Calculations on ordered Ba<sub>0.5</sub>Sr<sub>0.5</sub>BrI [Imma, no. 74] with DFT (r2SCAN) yield a formation energy of -2.38 eV/atom.
With DFT (PBEsol), we obtain for GaAl4Sb2As3 [R3m] a formation energy of -0.26 eV/atom.